tetragonal ZrSiO4 (No. 141), arsenic in an interstitial position (As_{i}) | r2SCAN meta-GGA | shortest As–O bond length, q = +5: 1.65 Å | shortest As–O bond length, q = +1: 1.98 Å | shortest As–O bond length, q = -1: 2.03 Å | shortest As–Si bond length, q = -3: 2.22 Å